First-principles data

With hybrid DFT (HSE06), we obtain for ordered Mg$_{0.2}$Cd$_{0.8}$S$_{0.2}$Se$_{0.8}$ in R3m (on the lattice of MgZn4SSe4) a calculated energy band gap of 2.18 eV.
Calculations on TlBr$_2$I in P6$_3$/mmc with hybrid DFT (HSE06) yield a calculated lowest direct band-gap energy E$_{dir}$ of 2.829 eV and a hole eff. mass (directional harmonic avg.) of 1.831 m₀.